crystal	system	method	remark	Bader atomic charge of the W atom taking part in the reaction, at the transition state [e]	Bader atomic charge of the Hf atom taking part in the reaction, at the transition state [e]	Bader atomic charge of the Cl atom taking part in the reaction, at the transition state [e]
bare W(110) slab	reaction HfCl4 → HfCl3* + Cl* at a full inhibitor layer of p-toluidine (bound by toluidine → C7H8N* + ½ H2; 2.0 per nm²), 1.48 nm² cell	r2SCAN+rVV10	an unconfirmed saddle	0.18	2.32	-0.69